Computed values

| compound | system | method | remark | result |
|---|---|---|---|---|
| a-InGaZnO$_4$ cooled at a rate of 270 × 10¹² K/s | O atom (bonded to 2 Ga and 2 Zn; 3.61 Å from the defect) at an O vacancy (charge 0; the missing O was bonded to 1 In and 2 Zn; nearest metals Zn at 1.7 Å, Zn at 1.7 Å, In at 2.5 Å, Ga at 3.6 Å and Zn at 3.6 Å) | LAK on r2SCAN geometries | such values missed their lab check; a learned potential made the glass; the sign means little, as η is near 1 | ¹⁷O quadrupole coupling constant (C_Q) 2.41 MHz |
| gas-phase conversion of RhH(CO)$_4$ to Rh(SiH$_3$)(CO)$_4$ via silylation by Si$_2$H$_6$ with release of SiH$_4$ | - | PW6B95-D3(BJ)//ωB97X-D3(BJ) | not checked against measurements | Δ$_r$H(298 K) -42.6 kJ mol⁻¹ |
| A-lanthanum(III) oxide | H interstitial, spin state with total moment 0 μB for defect charge +1 and 1 μB for defect charge 0 | HSE06 | one charge is never the lowest (negative U); such values missed their lab check | ΔE$_{rel}$ at q = +1, initial geometry q = 0 1.03 eV; Huang–Rhys factor in charge state +1, starting from the geometry of charge state 0 33; 1D effective phonon energy ħΩ, charge +1, +1/0 CCD 26 meV; 1D effective phonon energy ħΩ, charge 0, +1/0 CCD 24 meV |
| 4H-SiC (P63mc) with B on 2.08% of the Si sites (1.0×10²¹ cm⁻³) | periodic array of neutral dopants, site beside 4 C (hexagonal), at the undoped r2SCAN lattice, site symmetry 3m, no spin-orbit coupling | TASK on r2SCAN geometries | not checked against measurements | computed band gap E$_g$ of the undoped host 2.954 eV |